{"compound": "Li2H4TeO6", "space_group": "C2/m", "method": "r2SCAN meta-GGA", "ε_elec from r2SCAN": 2.93}
{"compound": "Ni2TaSi", "space_group": "P63/mmc", "system": "(10-10) surface, no spin", "method": "DFT (PBEsol)", "γ_surf [J/m2]": 2.76}
{"compound": "PbS2", "space_group": "I4/mcm", "method": "HSE06 hybrid DFT", "theoretical E_gap [eV]": 0.51}
{"compound": "RbSc2Ti3N6", "space_group": "P-3m1, #164", "method": "r2SCAN meta-GGA", "mean atomic volume [Å³ per atom]": 11.5}
{"compound": "LuMg2O2(BO3)", "space_group": "Pbam, #55", "system": "(1 0 1)-oriented surface", "method": "r²SCAN+rVV10", "γ_surf [J/m2]": 1.40}
{"compound": "Ba2ZnHfGeO3", "space_group": "P4/nmm, #129", "method": "r2SCAN meta-GGA", "bulk elastic modulus [GPa]": 94}
{"compound": "LiAlSi2N4", "space_group": "Pc, #7", "method": "r2SCAN meta-GGA", "bulk elastic modulus [GPa]": 191}
{"compound": "LiMgAlP2", "space_group": "P2_1/c, #14", "method": "r2SCAN meta-GGA", "bulk elastic modulus [GPa]": 45}
{"compound": "Na16Hg3Te8", "space_group": "I4/mmm, #139", "method": "r²SCAN+rVV10", "heat of formation [eV/atom]": -0.94}
{"compound": "LiGdMg6Ga8Al8O32", "space_group": "P1, #1", "method": "r2SCAN meta-GGA", "remark": "the magnetic order is undecided", "net spin moment [μB per atom]": 0.12}
{"compound": "NaTl2NbO4", "space_group": "Pmn2_1, #31", "method": "HSE06 hybrid DFT", "theoretical E_gap [eV]": 3.58}
{"compound": "MgPdO3", "space_group": "R-3, #148", "system": "(0001)-oriented surface", "method": "r²SCAN+rVV10", "VBM depth below vacuum [eV]": 7.88}